Compound	System	Method	Remark	Mean Br-Si ICOHP for added Br bonded to 1 Si [eV]	avg. Br-Si bond order from ICOBI, added Br on 1 Si
β-Si3N4(10-10) terminated by 4.5 NH2 and 4.5 NH per nm², after substitution of 3.0 NH2 per nm² by Br	A = 1.32 nm² per surface cell	r2SCAN+rVV10	from a provisional projection	-6.07	0.81
amorphous Si2N2O with 1.7 NH2, 3.4 OH and 3.4 NH per nm², after replacing 3.4 OH per nm² by Br	A = 1.18 nm² per surface cell	r2SCAN+rVV10	from a provisional projection; one patch of a glass that a learned potential made; the starting surface has a lower form	-6.76	0.87